compound & symmetry & theory & calculated smallest valence-to-conduction band separation at the same k-point [eV] \\
\hline
monoclinic Cu3SrSbO5 & P21, #4 & r2SCAN meta-GGA & 0.30 \\